First-principles data

(10-14) rhombohedral LaAlO3 surface (R-3c), slab: large
functional: the study of adsorption in HSE06+D4 (starting from r2SCAN's structures)
ΔE_ads(OH) at the HSE06-D4 level: 1.10 eV

ordered In0.125Al0.875Sb (C2)
functional: HSE06 with spin-orbit coupling
HSE06 band gap reduction due to spin-orbit coupling: 0.23 eV

(10-2) Ga9As8N surface (P1)
functional: DFT-r2SCAN
surface energy γ: 0.66 J/m²

(0001) CuInZrSe2S surface (P-3m1), alternative termination
functional: r2SCAN+rVV10
surface energy γ: 0.41 J/m²